Computed values

AgCuCdSiSe4 (I-4) was studied in PET-OMat-S (machine-learned potential), where its E_form equals -0.37 eV atom⁻¹.
Cd4SnS5 (I4/mmm) was studied in DFT (PBEsol), where its N(E) within ~0.2 eV of EF equals 0.141 states/eV per atom, its shear modulus (VRH average) equals 32.46 GPa, its modulus of elasticity (Hill average) equals 85.41 GPa, its C11 equals 114.7 GPa, its C12 equals 69.44 GPa and its C13 equals 47.60 GPa.
Within WC, CaScTaAu2 (I-4m2) is found to have a N(E) within ~0.2 eV of EF of 1.244 states/eV per atom.
Ge5C (P21) was studied in PET-MAD-S 1.6 (machine-learned potential), where its mean atomic volume equals 17.3 Å³/atom.